DFT results

r²SCAN run on orthorhombic La₂Pt₃GaSi₄ (#72), (2 1 1) facet finished: vacuum work function = 3.76 eV
r²SCAN run on tetragonal Mn₃Ga (#139), (1 0 0) facet finished: vacuum work function = 4.30 eV
r²SCAN run on AgCuI2 (I-42d) finished: ΔH_f = -0.25 eV/atom
r²SCAN run on monoclinic W₂N₃ (#8) finished: bulk modulus B = 287 GPa
r²SCAN+rVV10 run on tetragonal Cu₂MgSiSe₄ (#82) finished: ρ = 4.74 g/cm³, formation energy ΔE_cp relative to the most competing phases = 30 meV/atom, atomisation energy per atom = 3.82 eV/atom [observed: Cu2MgSiSe4 (orthorhombic, Pmn21): density 4.676 g/cm³ (single crystal, calculated from X-ray cell)]
r²SCAN run on orthorhombic HfCoGe (#62), (2 0 1) facet finished: vacuum work function = 4.04 eV
r²SCAN+rVV10 run on Mg4Hg11MnSe16 (I-42m) finished: ΔH_f = -0.56 eV/atom
r²SCAN run on monoclinic Ca₄Hf₄O₁₁ (#6) finished: magnetic moment per atom = 0.00 μ_B/atom
revTPSS run on trigonal Mg₃HfCu₈ (#156) finished: volume = 13.9 Å^3/atom
HSE06 run on cubic Ca₃PI₃ (#214) finished: calculated smallest valence-to-conduction band separation at the same k-point = 2.97 eV, bandgap calculated with spin–orbit coupling (SOC) = 2.90 eV
r²SCAN run on rhombohedral Ca₃Y₄S₈ (#166) finished: volume = 23.3 Å^3/atom
r²SCAN+rVV10 run on chalcopyrite AgGaTe₂ finished: ρ = 5.95 g/cm³, formation energy ΔE_cp relative to the most competing phases = -27 meV/atom, atomisation energy per atom = 3.09 eV/atom [observed: density 6.05 g/cm³ (chalcopyrite, X-ray), cohesive energy 2.81 eV per atom (heat of atomization)]
r²SCAN+rVV10 run on rhombohedral NaInSe₂ (#166) finished: ΔH_f = -1.02 eV/atom
HSE06 run on monoclinic CuZnGaTe₃ (#8) finished: volume = 28.1 Å^3/atom
r²SCAN+rVV10 run on tetragonal KInTe₂ (#140) finished: shear modulus = 14 GPa, tensile modulus = 35 GPa
r²SCAN run on HfTaC2 (R-3m), interstitial N finished: change in total cell magnetisation on addition of one nitrogen atom = 0.00 Bohr magnetons
a hydrogen-like model (on r²SCAN+rVV10's band mass) run on SnGe7Te8 (R3m), K on Ge's site (remark: a hydrogen-like estimate) finished: acceptor level above the VBM = 0.00 eV, depth of the deepest CTL from the closest band edge = 0.00 eV
r²SCAN run on TiTa3N6 (P21/m) finished: ΔH_f = -1.25 eV/atom
r²SCAN+U run on CaPbTi2O6 (Amm2) finished: magnetic moment per atom = 0.00 μ_B/atom
r²SCAN, against HSE06's band edges run on monoclinic LaMo₂SbO₉ (#15), Sn at the Sb position finished: position of the defect's donor level below E_CBM = 2.54 eV, depth of the deepest CTL from the closest band edge = 1.78 eV, E_A − E_V of the dopant = 1.78 eV
r²SCAN run on monoclinic Cu₈Sn₃RuSe₄S₈ (#8) finished: ρ = 5.22 g/cm³, formation energy ΔE_cp relative to the most competing phases = 75 meV/atom, atomisation energy per atom = 3.72 eV/atom
r²SCAN run on orthorhombic Mn₂Ga₃ (#65) finished: magnetic moment per atom = 0.00 μ_B/atom
r²SCAN run on monoclinic Zn₁₅RhO₁₆ (#8) (remark: the magnetic order is undecided) finished: maximum local magnetic moment = 1.84 Bohr magnetons, saturation magnetisation μ_0M_s = 0.09 T, E(lowest non-FM order) − E(FM) = -1 meV per magnetic atom
r²SCAN+rVV10 run on monoclinic Ca₂Pd₂Sn (#15) finished: volume = 22.5 Å^3/atom
HSE06 run on AgIn3As2Se2 (P-4m2) finished: calculated smallest valence-to-conduction band separation at the same k-point = 0.49 eV, bandgap calculated with spin–orbit coupling (SOC) = 0.40 eV
r²SCAN run on monoclinic Hg₂Mo₂O₇ (#13) finished: Wulff shape elongation = 1.44, flatness of the crystal's equilibrium form = 1.202, relative area of the most exposed facet family in the Wulff construction = 43 %, Wulff-shape surface energy Σγ_hkl A_hkl/ΣA_hkl = 0.34 J/m^2, 5 nm particle formation energy = -1.588 eV/atom, sphericity Ψ of the equilibrium particle shape = 0.85
r²SCAN run on triclinic Sr₇Ti₆Ir₂MoO₂₄ (#1) finished: ΔH_f = -2.94 eV/atom
r²SCAN run on tetragonal Ta₂Ga (#140) finished: ρ = 14.26 g/cm³, formation energy ΔE_cp relative to the most competing phases = -3 meV/atom, atomisation energy per atom = 6.56 eV/atom, density of states at the Fermi energy = 0.46 per eV per atom
HSE06 run on trigonal BaBi₂O₆ (#162) finished: calculated smallest valence-to-conduction band separation at the same k-point = 2.86 eV, bandgap calculated with spin–orbit coupling (SOC) = 2.85 eV [observed: optical gap 1.93 eV (diffuse reflectance), optical gap 2.6 eV (diffuse reflectance)]
HSE06 run on tetragonal MgBe₁₅Ge₁₆P₃₂ (#81) finished: ΔH_f = -0.34 eV/atom
r²SCAN run on In5Si (Cmmm) finished: ρ = 6.66 g/cm³, formation energy ΔE_cp relative to the most competing phases = 184 meV/atom, atomisation energy per atom = 2.59 eV/atom, density of states at the Fermi energy = 0.47 per eV per atom
r²SCAN+rVV10 run on orthorhombic MoI₂ (#64) finished: ρ = 5.52 g/cm³, formation energy ΔE_cp relative to the most competing phases = -92 meV/atom, atomisation energy per atom = 3.41 eV/atom [observed: density 5.28 g/cm³ (given as specific gravity)]